tetragonal RuPd [P4/mmm], at the lattice parameters of MnPd; PBE; electronic density of states near the Fermi level (within about 0.4 eV): 1.475 states/eV per atom
orthorhombic Ti3VSi8 [C222]; LDA; electronic density of states near the Fermi level (within about 0.4 eV): 0.309 states/eV per atom
tetragonal ReMoO6 [P4/mmm]; LDA (remark: doubtful); electronic density of states near the Fermi level (within about 0.4 eV): 0.146 states/eV per atom
Hf5Zr2N7 [C2/m]; vdW-DF-cx; electronic density of states near the Fermi level (within about 0.4 eV): 0.297 states/eV per atom